DFT results

cubic BP, $\mathrm{Ta_{B}}$ defect by DFT (r2SCAN) => minimum Ta–P interatomic distance in charge state +2 2.25 Å, Δr(Ta) from the lattice site, q = +2 0.84 Å, minimum Ta–P interatomic distance in charge state +1 2.24 Å, Δr(Ta) from the lattice site, q = +1 0.99 Å, minimum Ta–P interatomic distance in charge state 0 2.25 Å, Δr(Ta) from the lattice site, q = 0 0.13 Å
zincblende AlP, $\mathrm{Ta_{i}}$ defect by DFT (r2SCAN) => minimum Ta–P interatomic distance in charge state +3 2.59 Å, minimum Ta–Al interatomic distance in charge state +2 2.60 Å, minimum Ta–Al interatomic distance in charge state +1 2.53 Å, minimum Ta–Al interatomic distance in charge state 0 2.51 Å